When a metal-ferroelectric-metal stack of (001)-oriented Pca2_1 Hf₀.₅Zr₀.₅O₂ and Si-terminated CoSi₂(001) at zero bias (8 cation planes thick, ordered alloy, fluorite-type CoSi2 strained to fit the film, abrupt single-domain model, polarization counted from cubic fluorite, with 1/2 O removed and 1/2 N added for each outermost cation at its top interface, polarized away from the top interface) is calculated with r2SCAN+rVV10 (remark: not checked against measurements; the electrode is strained by up to 5.1%), the out-of-plane polarization Pz of the film's central structure, evaluated at zero field with cubic fluorite as the reference is 55.4 μC cm⁻², the electric flux density at the center of the film is 55.4 μC cm⁻² and the out-of-plane strain at the film center relative to bulk with the same in-plane lattice parameters is 0.0 %.
When a short-circuited TaN(111)/Hf₀.₅Zr₀.₅O₂(001)/TaN(111) capacitor with a polar Pca2_1 film and Ta-terminated electrodes (abrupt-interface monodomain model, ordered alloy 8 cation planes thick, TaN (rock salt) epitaxially strained to the film, P vs. cubic fluorite, added F coverage of 1/2 per outermost cation at the upper interface, P toward the upper interface) is calculated with r2SCAN+rVV10 (remark: not checked against measurements; an electrode reconstructed), the out-of-plane polarization Pz of the film's central structure, evaluated at zero field with cubic fluorite as the reference is 51.8 μC cm⁻², the electric flux density at the center of the film is 51.2 μC cm⁻² and the out-of-plane strain at the film center relative to bulk with the same in-plane lattice parameters is 0.0 %.
We ran r2SCAN+rVV10 on the Pt(111)/wz-AlN(0001)/Pt(111) heterostructure under short-circuit conditions (8 cation planes thick, fcc Pt strained to fit the film, abrupt single-domain model, with 1/3 N added for each outermost cation at its top interface, polarized away from the top interface) (remark: not checked against measurements; an electrode reconstructed) and found that its out-of-plane zero-field polarization of the structure at the film center, relative to the layered hexagonal phase is 137.4 μC cm⁻², its electric flux density at the center of the film is 139.6 μC cm⁻² and its out-of-plane strain at the film center relative to bulk with the same in-plane lattice parameters is 0.1 %.
When a shorted FeCAP made of (001)-oriented Pca21 ZrO₂ and Mo(110) electrodes (8 cation planes thick, bcc Mo strained to fit the film, abrupt single-domain model, polarization counted from cubic fluorite, with 1/2 O added and 1/2 H added for each outermost cation at its top interface, polarized away from the top interface) is calculated with r2SCAN+rVV10 (remark: not checked against measurements), the out-of-plane polarization Pz of the film's central structure, evaluated at zero field with cubic fluorite as the reference is 55.2 μC cm⁻², the electric flux density at the center of the film is 55.5 μC cm⁻², the out-of-plane strain at the film center relative to bulk with the same in-plane lattice parameters is -0.1 % and the mean out-of-plane polar cation–anion displacement δz in the bulk crystal is 0.29 Å.
We ran r2SCAN+rVV10 on a shorted capacitor of polar (Pca21) Hf0.5Zr0.5O2 (111) between Pt(111) electrodes (6 cation planes thick, ordered alloy, fcc Pt strained to fit the film, abrupt single-domain model, polarization counted from cubic fluorite, with Y in place of all the outermost cations and 1/2 O removed for each outermost cation at its top interface, polarized toward the top interface) (remark: not checked against measurements; an electrode reconstructed) and found that its out-of-plane polarization Pz of the film's central structure, evaluated at zero field with cubic fluorite as the reference is 35.8 μC cm⁻², its electric flux density at the center of the film is 36.9 μC cm⁻² and its out-of-plane strain at the film center relative to bulk with the same in-plane lattice parameters is 0.2 %.
When a shorted FeCAP made of (001)-oriented Pca21 Hf₀.₅Zr₀.₅O₂ and Mo(110) electrodes (8 cation planes thick, ordered alloy, bcc Mo strained to fit the film, abrupt single-domain model, polarization counted from cubic fluorite, with Hf in place of all the outermost cations at its top interface, polarized away from the top interface) is calculated with r2SCAN+rVV10 (remark: not checked against measurements), the out-of-plane polarization Pz of the film's central structure, evaluated at zero field with cubic fluorite as the reference is 55.1 μC cm⁻², the electric flux density at the center of the film is 55.3 μC cm⁻², the out-of-plane strain at the film center relative to bulk with the same in-plane lattice parameters is -0.1 % and the mean out-of-plane polar cation–anion displacement δz in the bulk crystal is 0.29 Å.
When the Al(111)/wz-AlN(0001)/Al(111) heterostructure under short-circuit conditions (12 cation layers thick, fcc Al strained to match the film, abrupt interfaces, single domain) is calculated with r2SCAN+rVV10 (remark: not checked against measurements; an electrode reconstructed), the out-of-plane zero-field polarization of the structure at the film center, relative to the layered hexagonal phase is 135.3 μC cm⁻², the electric flux density at the center of the film is 135.5 μC cm⁻² and the out-of-plane strain at the film center relative to bulk with the same in-plane lattice parameters is 0.0 %.
We ran r2SCAN+rVV10 on a shorted capacitor of polar (Pca21) Hf0.5Zr0.5O2 (001) between Au(110) electrodes (8 cation planes thick, ordered alloy, fcc Au strained to fit the film, abrupt single-domain model, polarization counted from cubic fluorite) (remark: not checked against measurements; the electrode is strained by up to 6.0%; an electrode reconstructed) and found that its out-of-plane polarization Pz of the film's central structure, evaluated at zero field with cubic fluorite as the reference is 55.6 μC cm⁻², its electric flux density at the center of the film is 55.9 μC cm⁻² and its out-of-plane strain at the film center relative to bulk with the same in-plane lattice parameters is -0.4 %.
We ran r2SCAN+rVV10 on a shorted capacitor of wurtzite Al0.67Sc0.33N (0001) on Pt(111) and under Hf-ended HfN(111) (8 cation planes thick, ordered alloy with zigzag chains of the rarer cation, fcc Pt and rock-salt HfN strained to fit the film, abrupt single-domain model, polarized toward the top interface) (remark: not checked against measurements) and found that its out-of-plane zero-field polarization of the structure at the film center, relative to the layered hexagonal phase is 97.3 μC cm⁻², its electric flux density at the center of the film is 93.5 μC cm⁻², its out-of-plane strain at the film center relative to bulk with the same in-plane lattice parameters is -0.9 % and its mean out-of-plane polar cation–anion displacement δz in the bulk crystal is 0.50 Å.
When a shorted capacitor of polar (Pca21) Hf0.5Zr0.5O2 (001) between Ti-ended TiN(111) electrodes (8 cation planes thick, ordered alloy, rock-salt TiN strained to fit the film, abrupt single-domain model, polarization counted from cubic fluorite, with Zr in place of all the outermost cations at its top interface, polarized toward the top interface) is calculated with r2SCAN+rVV10 (remark: not checked against measurements), the out-of-plane polarization Pz of the film's central structure, evaluated at zero field with cubic fluorite as the reference is 49.1 μC cm⁻², the electric flux density at the center of the film is 47.8 μC cm⁻², the out-of-plane strain at the film center relative to bulk with the same in-plane lattice parameters is 0.1 % and the mean out-of-plane polar cation–anion displacement δz in the bulk crystal is 0.29 Å.
When a shorted capacitor of tetragonal (P4mm) BaTiO₃ (001) on SrO-ended SrRuO₃(001) and under SrO-ended SrVO₃(001) (17 cation planes thick, ending in TiO2, cubic perovskite SrRuO3 and cubic perovskite SrVO3 strained to fit the film, abrupt single-domain model, polarized away from the top interface) is calculated with r2SCAN+rVV10 (remark: not checked against measurements; a band edge is near the Fermi level in r2SCAN+rVV10, so carriers may spill into the film), the normal component of the zero-field polarisation for the structure at the film's mid-thickness is 30.0 μC cm⁻².